DFT results

wurtzite GaN (P63mc), Sc on Ga's site next to interstitial H, charge +1, Cs symmetry, local vibrational mode: the highest of 5, mainly a stretch of N-H | RPBE at r2SCAN's lattice | harmonic wavenumber: 3261 cm-1
monoclinic ZrO2 (P21/c), F on O's site next to interstitial H, in its lowest form at each charge | r²SCAN (remark: the pair may not be bound; not checked against measurements) | lowest principal value of the elastic dipole (positive if it expands the crystal) (charge +2, Fermi level at the valence band top): -5.1 eV | middle principal value of the elastic dipole (positive if it expands the crystal) (charge +2, Fermi level at the valence band top): 1.4 eV | highest principal value of the elastic dipole (positive if it expands the crystal) (charge +2, Fermi level at the valence band top): 8.6 eV
Zr(NMe2)4 adsorbed on amorphous Al2O3 with 7.2 F per nm², molecular adsorption, coverage 0.45 nm⁻² | r2SCAN+rVV10 (remark: one small patch, and a learned potential made the glass; the surface is metastable, as it has a lower form; a bond of the surface opens) | deformation energy of the surface: 2.61 eV | deformation energy of the adsorbate: 1.91 eV | interaction energy of the deformed adsorbate and surface: -7.66 eV | nonlocal dispersion term of the adsorption energy: -0.83 eV
gaseous H2NCH2CH2NH2, name: ethylenediamine | r2SCAN-D4//ωB97X-D3(BJ) (remark: this method's mean absolute error is over its lab check's limit) | vertical ionization energy: 8.54 eV